Simulation summary

## reaction TiF4(g) + Si2H6(g) → Ti(SiH3)F3(g) + SiH3F(g)
PBE0-D3(BJ)//ωB97X-D3(BJ) results
remark: not checked against measurements
singlet TS enthalpy relative to isolated reactants (T = 298 K): 149.3 kJ/mol

## polar orthorhombic (Pca21) HfO2 with Si on 6.25% of the cation sites, (111) film at 0% biaxial strain, one quasi-random Hf30Si2O64 cell, uniform polarization reversal through the tetragonal structure
DFT-LDA results
remark: the same calculation in r2SCAN+rVV10 missed its lab check; the tetragonal structure is distorted; real films switch at far lower fields
ideal coercive field from the steepest point of the switching energy profile, forward: 13.1 MV/cm
intrinsic coercive field from the maximum slope of the switching path, backward: 14.9 MV/cm

## bare Ag(111) substrate, ordered monolayer of the carboxylic acid C5H10O2 (R-COOH → RCOO* + ½ H2, R = butyl)
r²SCAN+rVV10 on rev-vdW-DF2 geometries results
remark: not checked against measurements; a small difference, which magnifies errors
reaction energy per additional molecule as coverage goes from 3.97 to 4.63 nm⁻² (negative if favourable): -0.3 eV
reaction energy per additional molecule as coverage goes from 4.63 to 5.56 nm⁻² (negative if favourable): -1.2 eV

## otherwise H-passivated Ge(001)-2×1 surface, reaction C2H4(g) → C2H4* (addition to dangling bonds; one C atom bonds to each site) at the two atoms of one dimer (bare Ge and bare Ge), 2.56 nm² supercell
r²SCAN+rVV10 results
change in activation energy on including ZPE, with the adsorbed state as the initial state: -0.02 eV
ZPE correction to the apparent activation barrier, measured from the separated reactants: 0.04 eV
ΔZPE_ads before reaction: 0.06 eV
ZPE(product) − ZPE(separated reactants): 0.09 eV